Calculated properties

[r²SCAN] Sr2PtN2 in I4/mmm, tetragonal: absolute local spin moment on Pt including SOC = 0.51 μB, absolute local spin moment on N including SOC = 0.40 μB
[r²SCAN] La2NiGe in P21/m, monoclinic: CIELAB lightness L* = 75, CIELAB a* = -1, CIELAB b* (+ yellow, − blue) = 0.00, chroma C* = 1